Simulation summary

Task: estimate the LDA result for rhombohedral Cu2AgIn4 in R-3m, no. 166.
Answer: D(E) averaged from about 0.2 eV below to about 0.2 eV above E_F 0.344 states/eV per atom

Task: estimate the WC result for hexagonal CaNi3Si2 in P6/mmm, no. 191 ((10-10) in-plane biaxial strain of +2%, no out-of-plane cell relaxation).
Answer: D(E) averaged from about 0.2 eV below to about 0.2 eV above E_F 0.647 states/eV per atom

Q: What does GGA-PBEsol give for Au4Ga3Sb3 in P3m1?
A: The D(E) averaged from about 0.2 eV below to about 0.2 eV above E_F is 0.379 states/eV per atom.

Task: estimate the rev-vdW-DF2 result for monoclinic Mo2ReS4Se2 in Cm, no. 8 (pressure: 2 GPa).
Answer: D(E) averaged from about 0.2 eV below to about 0.2 eV above E_F 0.542 states/eV per atom

Task: estimate the HSE result for AgAl4 in R-3m (-3.6% uniaxial strain along [1-100], other dimensions held).
Answer: D(E) averaged from about 0.2 eV below to about 0.2 eV above E_F 0.253 states/eV per atom, energy relative to the unstrained structure 11.70 meV/atom and applied uniaxial stress (σ > 0 for tension) -6.482 GPa

Q: What does vdW-DF-C09 give for orthorhombic PtAg3Cu4 in Pmm2, no. 25 (+0.5% isotropic strain within the (100) plane)?
A: The D(E) averaged from about 0.2 eV below to about 0.2 eV above E_F is 0.243 states/eV per atom.

Q: What does r²SCAN give for Fe3Co3Pt2 in Fmmm (-2.25% biaxial strain in the (010) plane) (remark: doubtful: it relaxed to a cell whose proportions differ from the given one's by over 8%)?
A: The D(E) averaged from about 0.2 eV below to about 0.2 eV above E_F is 0.595 states/eV per atom, the spin polarization near the Fermi level is -60.23 %, the highest spin magnetic moment among all atomic sites is 3.200 Bohr magnetons, the energy relative to the unstrained structure is 11.85 meV/atom and the half-trace of the in-plane stress tensor (compression negative) is -7.269 GPa.

Q: What does r²SCAN give for trigonal CuNi3Au3In3 in P3m1, no. 156?
A: The D(E) averaged from about 0.2 eV below to about 0.2 eV above E_F is 0.442 states/eV per atom.

Task: estimate the TM result for orthorhombic Rh2SiAs in Pmc21, no. 26.
Answer: D(E) averaged from about 0.2 eV below to about 0.2 eV above E_F 0.176 states/eV per atom

Task: estimate the optPBE-vdW result for TiCo5As in P4/mmm.
Answer: D(E) averaged from about 0.2 eV below to about 0.2 eV above E_F 1.337 states/eV per atom, spin polarization near the Fermi level -57.95 % and highest spin magnetic moment among all atomic sites 1.104 Bohr magnetons

Q: What does HSE06+D3(BJ) give for trigonal Zr3S2Se2Te2 in P3m1, no. 156 (cell parameters taken from Mo3S2Se2Te2)?
A: The D(E) averaged from about 0.2 eV below to about 0.2 eV above E_F is 0.337 states/eV per atom.

Task: estimate the PBEsol+SOC result for YAl2Ga6 in P6/mmm (remark: doubtful: the k-mesh, or the interpolation on it, may be too coarse).
Answer: D(E) averaged from about 0.2 eV below to about 0.2 eV above E_F 0.355 states/eV per atom

Q: What does optB88-vdW give for rhombohedral Cd4SnS3Te2 in R3m, no. 160?
A: The D(E) averaged from about 0.2 eV below to about 0.2 eV above E_F is 0.182 states/eV per atom.

Task: estimate the GGA-PBEsol result for TiFe5 in F-43m.
Answer: D(E) averaged from about 0.2 eV below to about 0.2 eV above E_F 1.078 states/eV per atom, spin polarization near the Fermi level -26.93 %, polycrystalline shear modulus in the Voigt-Reuss-Hill approximation 96.93 GPa, E_VRH 248.1 GPa, elastic stiffness c11 289.2 GPa and elastic stiffness c12 137.1 GPa

Q: What does r²SCAN+rVV10 give for tetragonal Sr2HfNbS6 in P4/mmm, no. 123?
A: The D(E) averaged from about 0.2 eV below to about 0.2 eV above E_F is 0.220 states/eV per atom.

Task: estimate the PBEsol+D3(BJ) result for AuAg2Sn4 in C2/m.
Answer: D(E) averaged from about 0.2 eV below to about 0.2 eV above E_F 0.390 states/eV per atom

Task: estimate the r²SCAN result for tetragonal HfZrGe2As2 in P4mm, no. 99.
Answer: D(E) averaged from about 0.2 eV below to about 0.2 eV above E_F 0.320 states/eV per atom

Task: estimate the LDA+SOC result for V2RuNi3 in P4/mmm.
Answer: D(E) averaged from about 0.2 eV below to about 0.2 eV above E_F 1.260 states/eV per atom

Task: estimate the sX-LDA result for tetragonal Sr2Zn4GeSi3 in P-4m2, no. 115 (+2% isotropic strain within the (001) plane).
Answer: D(E) averaged from about 0.2 eV below to about 0.2 eV above E_F 0.212 states/eV per atom

Q: What does r²SCAN give for hexagonal Mn4GaC2As in P-6m2, no. 187?
A: The D(E) averaged from about 0.2 eV below to about 0.2 eV above E_F is 0.479 states/eV per atom, the spin polarization near the Fermi level is -18.99 % and the highest spin magnetic moment among all atomic sites is 2.604 Bohr magnetons.

Task: estimate the LDA result for tetragonal CrTiNbN3 in I4mm, no. 107 (remark: not the ground state).
Answer: D(E) averaged from about 0.2 eV below to about 0.2 eV above E_F 0.486 states/eV per atom, spin polarization near the Fermi level -0.77 %, highest spin magnetic moment among all atomic sites 1.740 Bohr magnetons, MCA energy (positive for easy-axis anisotropy) 0.021 meV/atom, MAE per unit volume (positive for easy-axis anisotropy) 0.359 MJ/m³ and orbital magnetic moment of the most magnetic element -0.032 Bohr magnetons

Q: What does GGA-PBEsol give for orthorhombic La4AsPTe2 in Pmm2, no. 25?
A: The D(E) averaged from about 0.2 eV below to about 0.2 eV above E_F is 0.369 states/eV per atom.

Q: What does r²SCAN give for cubic CaPd5 in F-43m, no. 216?
A: The D(E) averaged from about 0.2 eV below to about 0.2 eV above E_F is 0.651 states/eV per atom.

Task: estimate the WC result for NbSn2S2Se4 in P3m1 (+2.4% biaxial strain in the (0001) plane).
Answer: D(E) averaged from about 0.2 eV below to about 0.2 eV above E_F 0.533 states/eV per atom

Q: What does GGA-PBEsol give for tetragonal Mn4Co2GaSi in P-4m2, no. 115 (-1.2% isotropic strain within the (001) plane) (remark: doubtful)?
A: The D(E) averaged from about 0.2 eV below to about 0.2 eV above E_F is 0.515 states/eV per atom, the spin polarization near the Fermi level is 90.32 %, the highest spin magnetic moment among all atomic sites is 2.591 Bohr magnetons, the energy relative to the unstrained structure is 2.566 meV/atom and the half-trace of the in-plane stress tensor (compression negative) is -3.216 GPa.

Q: What does r²SCAN give for tetragonal GdMn2Si2 in I4/mmm, no. 139 ((001) in-plane biaxial strain of +1.6%, no out-of-plane cell relaxation) (remark: doubtful: the cells may be in different spin or electronic states, so their differences needn't come from the stated change)?
A: The D(E) averaged from about 0.2 eV below to about 0.2 eV above E_F is 0.576 states/eV per atom, the spin polarization near the Fermi level is -23.39 %, the energy relative to the unstrained structure is -3.052 meV/atom and the half-trace of the in-plane stress tensor (compression negative) is -3.768 GPa.

Q: What does HSE03 give for monoclinic CoPb2 in C2/m, no. 12 (remark: doubtful: it relaxed to a cell whose proportions differ from the given one's by over 8%)?
A: The D(E) averaged from about 0.2 eV below to about 0.2 eV above E_F is 0.403 states/eV per atom, the spin polarization near the Fermi level is -6.53 % and the highest spin magnetic moment among all atomic sites is 2.018 Bohr magnetons.

Q: What does GGA-PBEsol give for hexagonal SrPdSb in P63/mmc, no. 194?
A: The D(E) averaged from about 0.2 eV below to about 0.2 eV above E_F is 0.903 states/eV per atom.

Task: estimate the HSE result for cubic MgNbRh2 in Fm-3m, no. 225.
Answer: D(E) averaged from about 0.2 eV below to about 0.2 eV above E_F 0.592 states/eV per atom, avg. Fermi velocity v_F 3.742 10⁵ m/s, elastic stiffness c11 148.1 GPa, elastic stiffness c12 222.5 GPa and elastic stiffness c44 80.37 GPa

Q: What does SCAN+rVV10 give for trigonal InBP2 in P3m1, no. 156 (+1.5% isotropic strain within the (0001) plane)?
A: The D(E) averaged from about 0.2 eV below to about 0.2 eV above E_F is 0.068 states/eV per atom.

Task: estimate the N12-SX result for Y2AsSb in P3m1 (at 3 GPa).
Answer: D(E) averaged from about 0.2 eV below to about 0.2 eV above E_F 0.123 states/eV per atom

Task: estimate the SCAN+rVV10 result for orthorhombic TiN2 in Pnnm, no. 58.
Answer: D(E) averaged from about 0.2 eV below to about 0.2 eV above E_F 0.120 states/eV per atom